DFT results

## SiH₃SiH₂SiH₂ adsorbed on the mixed cobalt/silicon-terminated (100) face of CoSi already covered with 8.5 chlorine atoms per square nanometer, A = 1.17 nm²
rev-vdW-DF2 results
remark: the surface itself rearranges; the layer rearranges into a higher form than its reference, and a lower one may exist
minimum Si(ads)-Si(surf) bond distance: 2.32 Å
smallest bond length between Si of the adsorbate and Co of the surface: 2.44 Å
smallest bond length between H of the adsorbate and Co of the surface: 1.61 Å
longest intra-adsorbate Si-H bond length: 1.65 Å
r_max(Si–Si), adsorbate-internal bonds: 2.36 Å